We ran binary-encounter-Bethe (BEB) theory on Hartree-Fock orbitals with an ωB97M-V threshold on gaseous ZnClBr (name: bromochlorozinc) (remark: not checked against measurements) and found that its total electron-impact ionization cross section at 12 eV is 0.250 Å², its total electron-impact ionization cross section at 15 eV is 1.67 Å², its total electron-impact ionization cross section at 20 eV is 4.11 Å², its total electron-impact ionization cross section at 30 eV is 7.01 Å², its total electron-impact ionization cross section at 50 eV is 9.27 Å² and its total electron-impact ionization cross section at 70 eV is 9.63 Å².
When gaseous AlCl2(OCH2CF3) (name: dichloro(2,2,2-trifluoroethoxo)aluminium) is calculated with binary-encounter-Bethe (BEB) theory on Hartree-Fock orbitals with an ωB97M-V threshold (remark: not checked against measurements), the total electron-impact ionization cross section at 12 eV is 0.0854 Å², the total electron-impact ionization cross section at 15 eV is 1.13 Å², the total electron-impact ionization cross section at 20 eV is 3.86 Å², the total electron-impact ionization cross section at 30 eV is 8.63 Å², the total electron-impact ionization cross section at 50 eV is 13.4 Å² and the total electron-impact ionization cross section at 70 eV is 14.9 Å².
We ran binary-encounter-Bethe (BEB) theory on Hartree-Fock orbitals with an ωB97M-V threshold on gaseous WCl5(OiPr) (name: pentachloro(isopropoxo)tungsten) (remark: not checked against measurements; Hartree-Fock's electronic state may differ from DFT's) and found that its total electron-impact ionization cross section at 12 eV is 0.542 Å², its total electron-impact ionization cross section at 15 eV is 2.86 Å², its total electron-impact ionization cross section at 20 eV is 9.14 Å², its total electron-impact ionization cross section at 30 eV is 18.2 Å², its total electron-impact ionization cross section at 50 eV is 26.0 Å² and its total electron-impact ionization cross section at 70 eV is 27.7 Å².
When gaseous MgCl(NCO) (name: chloro(isocyanato)magnesium) is calculated with binary-encounter-Bethe (BEB) theory on Hartree-Fock orbitals with an ωB97M-V threshold (remark: not checked against measurements), the total electron-impact ionization cross section at 12 eV is 0.201 Å², the total electron-impact ionization cross section at 15 eV is 1.33 Å², the total electron-impact ionization cross section at 20 eV is 3.45 Å², the total electron-impact ionization cross section at 30 eV is 6.53 Å², the total electron-impact ionization cross section at 50 eV is 9.09 Å² and the total electron-impact ionization cross section at 70 eV is 9.68 Å².